Calculated properties

With r2SCAN+rVV10, we obtain for initially bare β-Si3N4(10-10), after replacing 3.0 N per nm² by 3 F each (1.32 nm² cell) (remark: a rebuilt layer, which a real surface needn't reach; from a provisional projection) a pre-modification mean ICOHP of the back bonds to N that survive, at surface Si that becomes bonded to 1 added F of -8.02 eV and an average Si-N back-bond ICOHP after surface modification (unbroken bonds, surface Si with 1 added F) of -8.46 eV.
Calculations on initially bare AlN(10-10), after replacing 4.3 N per nm² by 3 Br each (0.93 nm² cell) with r2SCAN+rVV10 (remark: a rebuilt layer, which a real surface needn't reach; from a provisional projection) yield a pre-modification mean ICOHP of the back bonds to N that survive, at surface Al that becomes bonded to 1 added Br of -5.81 eV and an average Al-N back-bond ICOHP after surface modification (unbroken bonds, surface Al with 1 added Br) of -5.65 eV.